Calculated properties

compound  symmetry  method  remark  net magnetization [μB/atom]
ordered K0.25Li0.75UO3  No. 204  r2SCAN+U  -  0.00
Cr5O4F8  No. 8  r2SCAN+U  -  0.82
WO2Cl  No. 44  r2SCAN  -  0.00
MgTlBi  No. 62  r2SCAN+rVV10  -  0.00
MnFe2Cl7  No. 1  r2SCAN+rVV10  -  0.40
NbV2Al  No. 225  PBEsol  -  0.00
Sc2FeIr4SiB2  No. 127  r2SCAN  -  0.00
Li2NiO2F  C2/m  r2SCAN+U  -  0.00
MgPb5  No. 148  r2SCAN  -  0.00
Cs2MnSe2  No. 72  PBE  -  0.00
CaHgO2  R-3m  r2SCAN  -  0.00
αII-VO(PO4)  -  r2SCAN+rVV10  -  0.00
SmLuO3  No. 63  PBE  4f moments left out  0.00
Cs2MnCrO4  I-4  PBE  -  0.38
PNH2Br3  No. 1  r2SCAN  -  0.00
ZnIn4P4S  No. 160  r2SCAN+rVV10  -  0.00
CaBr2·6H2O  No. 150  r2SCAN+D3  -  0.00
GaPO4  No. 82  PBE  -  0.00
β-HgCrO4  -  PBE  -  0.00
Pt3Si  Pnma  r2SCAN  -  0.00
VCoAsTe  No. 156  r2SCAN  -  0.77
Ti3N4  No. 221  r2SCAN  -  0.11
SiH4  C2/c  r2SCAN+D3  -  0.00
BaTh2TeSe4  No. 26  r2SCAN+rVV10  -  0.00
TiCoH4  P4/nmm  r2SCAN  -  0.00
ZrAg2Cd  No. 225  r2SCAN  -  0.00
NiMnCl4  No. 43  r2SCAN  -  0.00
MgMnVTe3  No. 188  r2SCAN+rVV10  -  0.00
NaLuHf2O6  No. 146  r2SCAN+rVV10  -  0.00
Eu3Ga2O7  No. 139  r2SCAN  -  1.58
NaLiH3  No. 221  r2SCAN  -  0.00
rock-salt ScS  Fm-3m  PBE  -  0.00